Calculated properties

Q: What does r2SCAN give for the (001) surface of Sr2ZnO3 (C2/c) (17.7 Å film)?
A: The CBM depth below vacuum is 1.95 eV.

Task: estimate the LAK result for Pb₃S₂Se(010) surface (P2₁/m, #11) (8.4 Å thick layer).
Answer: CBM depth below vacuum 2.97 eV

Task: estimate the PBEsol result for As₂Cs₂Ga₂O(110) surface (C2/m, #12) (7.6 Å thick layer).
Answer: CBM depth below vacuum 1.83 eV

Q: What does r2SCAN give for a two-dimensional (2D) nanosheet of Mo₂SSe₂Te (C2/m, #12) (1L) (remark: doubtful)?
A: The CBM depth below vacuum is 3.47 eV.

Q: What does HISS+SOC give for AsNaTe₂Zr₂(112̄0) surface (R3̄m, #166) (4.0 Å thick layer) (remark: doubtful: this k-mesh is coarse for a metal)?
A: The CBM depth below vacuum is 3.97 eV.

Q: What does r2SCAN give for AlAsGaSb(010) surface (Pmc2₁, #26) (21.6 Å thick layer)?
A: The CBM depth below vacuum is 4.29 eV.

Task: estimate the PBEsol result for the (10-11) surface of geikielite (MgTiO3) (R-3) (12.5 Å film).
Answer: CBM depth below vacuum 2.83 eV

Q: What does PBEsol give for Ag₂CdGeSe₃Te(010) surface (Cm, #8) (12.6 Å thick layer)?
A: The CBM depth below vacuum is 4.75 eV.

Q: What does LDA give for Bi₂CaO₄(010) surface (Fdd2, #43) (6.0 Å thick layer)?
A: The CBM depth below vacuum is 3.23 eV.

Task: estimate the HISS result for a sheet of MoSeTe (Imm2) (1 layer).
Answer: CBM depth below vacuum 3.86 eV

Task: estimate the HISS result for AgBaFS(100) surface (P4/nmm, #129) (8.4 Å thick layer).
Answer: CBM depth below vacuum 2.00 eV

Q: What does HSE06 give for zircon-type LuO₄V(100) surface (I4₁/amd, #141) (10.5 Å thick layer)?
A: The CBM depth below vacuum is 4.04 eV.

Task: estimate the MVS result for AgScSe₂(101̄0) surface (P3̄m1, #164) (13.4 Å thick layer).
Answer: CBM depth below vacuum 4.53 eV

Task: estimate the HSE06+D3(BJ) result for a two-dimensional (2D) nanosheet of Bi₂S₄Sb₄Te₅ (Cm, #8) (1L).
Answer: CBM depth below vacuum 4.50 eV

Q: What does HISS give for LiO₂RbZn(100) surface (I4̄m2, #119) (7.0 Å thick layer)?
A: The CBM depth below vacuum is 1.86 eV.

Q: What does r²SCAN+D3(BJ)-ATM give for Al₃As₅B₂(112̄0) surface (R3m, #160) (7.5 Å thick layer)?
A: The CBM depth below vacuum is 4.31 eV.

Task: estimate the LDA result for a substitutional Al impurity at the Ge site in a sheet of GeSe (6.25% Al-doped) (remark: doubtful).
Answer: CBM depth below vacuum 3.87 eV

Task: estimate the r²SCAN+rVV10 result for As₂CuMn₂O₈(001) surface (P1̄, #2) (18.5 Å thick layer).
Answer: CBM depth below vacuum 5.69 eV

Q: What does HSE06 give for the (110) surface of Cs2TlRuF6 (Fm-3m) (9.8 Å film)?
A: The CBM depth below vacuum is 3.10 eV.

Q: What does PBEsol give for CdK₂O₂(010) surface (Pbcn, #60) (6.1 Å thick layer) (remark: doubtful: the cells may differ in a second way, such as a distortion that only some of them made, so their differences needn't come from the stated change)?
A: The CBM depth below vacuum is 1.88 eV.

Task: estimate the r2SCAN result for CoI₂O₆(001) surface (P2₁, #4) (9.3 Å thick layer).
Answer: CBM depth below vacuum 3.31 eV

Task: estimate the r2SCAN result for Ge₂Sn(001) surface (I4₁/amd, #141) (4.5 Å slab, dangling bonds saturated with H).
Answer: CBM depth below vacuum 2.82 eV

Task: estimate the mTASK result for Br₂ClTl₃(100) surface (Immm, #71) (11.5 Å thick layer).
Answer: CBM depth below vacuum 1.22 eV

Q: What does r²SCAN+SOC give for the (100) surface of CsAuClF2 (C2/m) (9.4 Å film)?
A: The CBM depth below vacuum is 4.70 eV.